Calculated properties

Ti3B2 in C2/m; r2SCAN; ΔH_f: -0.71 eV per atom
trigonal ZnIrRh2MgY in P3m1, trigonal; r2SCAN; ΔH_f: -0.53 eV per atom
rhombohedral MgGeBi2 in R3m, rhombohedral; r2SCAN+rVV10; ΔH_f: -0.02 eV per atom
trigonal gallium ruthenium oxide GaRuO3 in P-3m1, trigonal; r2SCAN; ΔH_f: -1.23 eV per atom